tetragonal CrTiTaO$_{6}$ (P4$_{2}$nm, No. 102), gap: HSE06, wavelength: 290, period: 80, width: 24, height: 119 by Meep, on r2SCAN+U with the gap of HSE06 → wire-grid polarisation extinction ratio for 290 nm light 5.7 dB, pass-axis transmittance of the wire grid at 290 nm 86 %